Calculated properties

Q: What does SOGGA11 give for In_{Cr} in CrV2S6 in P-1 (1 out of 4) (remark: doubtful: it includes the strain energy of another functional's geometry)?
A: The energy of substitution is 2.4 eV.

Q: What does HISS give for the (0001) surface of Hf3ZrIn3 in P63/m (5.0 Å film) (remark: doubtful: it includes the strain energy of another functional's geometry)?
A: The specific surface energy is 1.3 J/m^2.

Q: What does DFT (r2SCAN) give for O_{N} (next to 3 Hf, 1 Sc and 2 Zr) in ZrHf2ScN4 in P2/m (1 out of 16)?
A: The energy of substitution is -1.3 eV.

Q: What does PET-OMat-S (machine-learned potential) give for Co2MnGe in P4/mmm?
A: The C44 is 115.8 GPa and the isotropic Poisson ratio (VRH) is 0.288.

Q: What does DFT (PBEsol) give for a (100) thin film of Al2VTi (film thickness ca. 8 Å, Miller indices {110} in the underlying tetragonal lattice, Ga substitution at the outermost Al positions)?
A: The N(E) within ~0.2 eV of EF is 0.770 states/eV per atom.

Q: What does DFT (PBEsol) give for the (10-10) MnK2GeF6 surface in R-3 (3.5 Å thin film)?
A: The E_vac − E_CBM is 2.4 eV.

Q: What does hybrid DFT (HSE06) give for Al_{Mg} in Rh2Mg2Sr in I4/mmm (1 out of 10)?
A: The energy of substitution is -1.4 eV.

Q: What does hybrid DFT (HSE06) give for Pb_{As} (site 2 of 2) in ordered NbAs0.25P0.75 in Pm (1 out of 4) (remark: doubtful: the cell isn't fully relaxed)?
A: The theoretical energy of the lowest unoccupied state relative to the highest occupied state is 0.000 eV.

Q: What does DFT (PBEsol) give for a neutral Ru vacancy in hcp Ru in P63/mmc (36-atom cell)?
A: The N(E) within ~0.4 eV of EF is 0.834 states/eV per atom.

Q: What does DFT (PBEsol) give for a vanadium substitutional on Ti (site 1 of 2) in SnTi3 in I4/mmm (1 out of 27)?
A: The N(E) within ~0.4 eV of EF is 1.244 states/eV per atom, the near-EF spin polarization is 2.12 %, the net spin magnetization integrated over the cell is 2.085 μB and the largest local magnetic moment (spin contribution) is 1.361 μB.

Task: estimate the OFR2 result for CuAgSrGe2 in I-4m2 (remark: doubtful: it includes the strain energy of another functional's geometry).
Answer: ΔEf -0.4 eV/atom

Task: estimate the hybrid DFT (HSE06) result for WB in C2/c.
Answer: N(E) within ~0.4 eV of EF 0.302 states/eV per atom

Task: estimate the PET-OMat-S (machine-learned potential) result for YSc4In2N7 in C2/m.
Answer: K0 172 GPa

Q: What does hybrid DFT (HSE06) give for Ga5Ba5Si in P-6m2?
A: The N(E) within ~0.4 eV of EF is 0.324 states/eV per atom.

Task: estimate the DFT (PBEsol) result for AlAu5Pd6 in Immm.
Answer: V/N 15 Å^3/atom

Task: estimate the rev-vdW-DF2 result for the (110) surface of Ti3InAl2 in P4/mmm (8.1 Å film) (remark: doubtful: it includes the strain energy of another functional's geometry).
Answer: specific surface energy 1.7 J/m^2

Task: estimate the DFT (PBEsol) result for the (100) surface of UNi2As2 in P4/nmm (8.3 Å film).
Answer: workfunction 4.2 eV

Q: What does hybrid DFT (HSE06) give for the (110) InAgCa2 surface in Pmma (9.1 Å thin film)?
A: The N(E) within ~0.2 eV of EF is 0.599 states/eV per atom.

Q: What does r2SCAN+rVV10 give for Lu_{Ca} in ZnCaO2 in Pnma (1 out of 8)?
A: The energy of substitution is 0.1 eV.

Task: estimate the DFT (PBEsol) result for the (110) BiAuSr surface in F-43m (7.5 Å thin film).
Answer: E_vac − E_CBM 3.5 eV

Q: What does GAM give for neutral V_{Cd} (site 4 of 5) in ZnCd5STe5 in P3m1 (36-atom supercell) (remark: doubtful: the moment doesn't fit the electron count, so bands are partly filled on this k-mesh)?
A: The net spin magnetization integrated over the cell is 0.716 μB and the largest local magnetic moment (spin contribution) is 0.054 μB.

Q: What does MS0 give for neutral V_{Sb} in Bi2Sb2Te3 in R-3m (28-site supercell, all Δμ = 0 relative to the elemental phases) (remark: doubtful: it includes the strain energy of another functional's geometry)?
A: The defect formation enthalpy ΔHf is 1.1 eV.

Task: estimate the DFT (r2SCAN) result for Al substituting for V in MgV2O4 in I41/amd (1 in 8) (remark: doubtful: the cells may differ in a second way, such as a distortion that only some of them made, so their differences needn't come from the stated change).
Answer: N(E) within ~0.4 eV of EF 0.170 states/eV per atom

Q: What does hybrid DFT (HSE06) give for the (100) AlAuCa surface in P4/nmm (6.4 Å thin film)?
A: The theoretical energy band gap is 0.0 eV.

Q: What does hybrid DFT (HSE06) give for As_{Ge} (5-fold site) in Ir2ThGe2 in Cmme (1 out of 12)?
A: The energy of substitution is -0.1 eV.

Task: estimate the DFT (PBEsol) result for the (001) surface of BaAgInP2 in C2/m (9.1 Å film).
Answer: specific surface energy 0.3 J/m^2

Task: estimate the RS-DDH result for Sb substituting for Se (site 1 of 3) in PdGeSe3 in C2/m (1 in 18).
Answer: theoretical widest DOS gap near the Fermi level EF 0.843 eV, theoretical energy of the lowest unoccupied state relative to the highest occupied state 0.843 eV, net spin magnetization integrated over the cell 1 μB and largest local magnetic moment (spin contribution) 0.331 μB

Task: estimate the DFT (LDA) result for I_{S} (site 2 of 3) in wurtzite-stannite ZnCu2SiS4 (1 out of 16).
Answer: net spin magnetization integrated over the cell 0.914 μB and largest local magnetic moment (spin contribution) 0.184 μB

Q: What does DFT (r2SCAN) give for the (11-20) Al4Cu2Co surface in R-3m (6.9 Å thin film)?
A: The theoretical energy band gap is 0.0 eV.

Task: estimate the DFT (r2SCAN) result for CrWTa4 in P4/mmm.
Answer: N(E) within ~0.4 eV of EF 1.004 states/eV per atom

Q: What does DFT (r2SCAN) give for B_{O} in MgO2 in Pa-3 (6.25% B doping)?
A: The lattice constant a is 4.892 Å, the average distance from the dopant site to its nearest neighbor is 1.261 Å and the volume change per atom is 3.628 %.

Task: estimate the DFT (LDA) result for CoIr2Mo in Amm2.
Answer: N(E) within ~0.4 eV of EF 0.826 states/eV per atom, near-EF spin polarization 1.79 % and largest local magnetic moment (spin contribution) 0.382 μB